Calculations on MgClBr⁻(g) → MgBr⁻(g) + Cl(g) with ωB97M-V//ωB97X-D3(BJ) (remark: not checked against measurements) yield a fragmentation energy at 0 K of 4.08 eV.
Calculations on Re-for-Zr substitution in a freestanding 1T-phase ZrSe2 monolayer with dielectric-dependent range-separated hybrid r2SCAN (remark: such values missed their lab check) yield an E(0/-) - E_VBM of 1.40 eV, an E_CBM - E(0/-) of 0.42 eV, an ε(0/-1) − E_vac of -5.10 eV, an E(-/2-) - E_VBM of 1.68 eV, an E_CBM - E(-/2-) of 0.14 eV and an ε(-1/-2) − E_vac of -4.81 eV.
Calculations on the reaction vtms* → Si(CH3)3* + CH2CH* on Al-terminated θ-CuAl2(001) (vtms: vinyltrimethylsilane, SiC5H12) with rev-vdW-DF2 yield a r(C···Si) of the scissile bond in the transition structure of 2.60 Å, an absolute value of the transition-state imaginary frequency, frozen slab of 175 1/cm, a Q_ads^TS (Bader, net) of -1.84 e and a ΔZPE‡ (forward) of -0.04 eV.
With r2SCAN, we obtain for the O atom (of those within 4 Å) whose 1s level changes most at an O vacancy holding one H (charge -1; with two electrons trapped on metals) in amorphous 4:1:1 indium-gallium-zinc oxide (remark: such values missed their lab check; a learned potential made the glass; most sites may ionize in a larger cell; some sites aren't minima in HSE06; some sites include a lasting rearrangement of the glass; most sites are probably less stable than at charge +1) a mean absolute nuclear quadrupole coupling constant C_Q of oxygen-17 across 10 sites of 3.51 MHz, a min abs(C_Q) of ¹⁷O over 10 sites of 0.97 MHz, a highest absolute value of C_Q(¹⁷O) across 10 sites of 5.78 MHz and a standard deviation (1σ) of the magnitude of the ¹⁷O quadrupolar coupling constant C_Q over 10 sites of 1.51 MHz.
Calculations on an O atom (bonded to 2 In and 2 Zn at 1.97 to 2.24 Å) in amorphous In-Ga-Zn oxide (In:Ga:Zn = 5:1:6) (defect-free, quenched sample 3) with r2SCAN (remark: such values missed their lab check; a learned potential made the glass; the sign means little, as η is near 1) yield a C_Q (e²qQ/h) of ¹⁷O of -2.12 MHz and an asymmetry parameter of the nuclear quadrupole interaction of 0.98.
Calculations on pseudomorphic Nb on the bare W-face of WC(0001) with RPBE (remark: the same calculation in r2SCAN+rVV10 missed its lab check on wetting) yield an energy per atom to add ML 1, referenced to strain-free bulk metal (negative if wetting) of -0.03 eV, a per-atom energy of added monolayer 2 with the unstrained bulk metal as zero of 0.11 eV, a per-atom energy of added monolayer 3 with the unstrained bulk metal as zero of 0.10 eV, an energy per unit area to cover the bare substrate with one monolayer taken from the bulk metal of -0.08 J m⁻² and a per-atom atomization energy of the first adsorbed monolayer, to free atoms and the bare substrate of 6.42 eV.
Calculations on the aqueous cleavage of the Si-O bond of Si(OSiH3)2(OH)-OSiH3 (a cluster model of SiO2) by HF with HCl (3 further explicit waters, etchant at 1 mol/L, its parts already together, associative path) with LC-ωPBE-D3(BJ)/SMD//B3LYP-D4 (remark: this method missed its lab check) yield a largest free energy barrier at 25 °C measured from the reactants or any preceding minimum of 68.0 kJ/mol and a per-bond log10 TST rate (rate in s⁻¹) for 1 M preassociated etchant at T = 25 °C of 0.9.
With r2SCAN+rVV10, we obtain for a shorted TiC/BaTiO3/TiC ferroelectric capacitor (tetragonal P4mm film, all layers (001)-oriented) (16 cation planes thick, ending in TiO2 below and BaO above, rock-salt TiC strained to fit the film, abrupt single-domain model, polarized toward the top interface) (remark: not checked against measurements; the electrode is strained by up to 8.2%) an E⊥ in the film (normal to the film plane, negative if opposing P) of -1.2 MV/cm.